We ran r²SCAN on a neutral C interstitial in TiMnRuSi (F-43m) (32-atom cell) (remark: doubtful) and found that its largest atomic spin magnetic moment is 2.255 μB. We ran PBEsol on Rb2OsF2Br4 (C2/m) and found that its largest atomic spin magnetic moment is 1.066 μB.